DFT results

PBE+D3(BJ) gives NbWSe4 [P-6m2] a N(E) within ~0.4 eV of EF of 0.401 states/eV per atom. PBE+D3(BJ) gives CuAu [C2/m] (remark: doubtful: it includes the strain energy of another functional's geometry) a formation enthalpy of 0.0 eV per atom. In the lab, CuAu (CuAu I, P4/mmm) shows a formation enthalpy of -17.9 kJ/mol, or -0.0929 eV/atom (298 K). LDA gives the (10-10) face of RuNiSi [P-62m] (17.3 Å thick film) a N(E) within ~0.2 eV of EF of 1.093 states/eV per atom. PET-OMat-S (machine-learned potential) predicts that the (100) surface of Ru4Cu3Al3 [C2/m] (7.3 Å film) (remark: doubtful: the cells may differ in a second way, such as a distortion that only some of them made, so their differences needn't come from the stated change) has a surface energy σ of 1.4 J m-2. vdW-DF predicts that a neutral vacancy on the Ga sublattice (site 1 of 6) in Ga3SbAs2 [P3m1] (48-atom host supercell, chemical potentials taken from the elemental phases) (remark: doubtful: it includes the strain energy of another functional's geometry) has a formation enthalpy of 1.9 eV. PBE gives the (110) face of L21 Ni2MnIn (6.4 Å thick film) a N(E) within ~0.2 eV of EF of 0.740 states/eV per atom and an electron spin polarization in an energy window around EF of -21.10 %. PBEsol gives a neutral vacancy on the Se sublattice (site 2 of 5) in a sheet of Sn3SSe5 (27-atom supercell) (remark: doubtful) an electron affinity of 4.9 eV. PBE predicts that the (111) surface of Pd [Fm-3m] (6.8 Å film) has a surface energy σ of 1.4 J m-2. Measurements on Pd (fcc, Fm-3m) find a mean surface energy of 2.1 J/m². PBE+D3(BJ) gives a neutral vacancy on the Se sublattice (site 1 of 5) in Hf3SSe5 [Cm] (27-atom host supercell, chemical potentials taken from the elemental phases) a formation enthalpy of 3.5 eV. rSCAN predicts that a substitutional P impurity in a sheet of C (x_P = 1.39%) (remark: doubtful) has an E_vac − EF of 4.3 eV. PBEsol predicts that the (100) face of MgCuO2 [Pmn21] (6.6 Å thick film) has a computed Eg of 0.4 eV. PBEsol gives Ca4SiGe7 [R3m] a formation enthalpy of -0.5 eV per atom.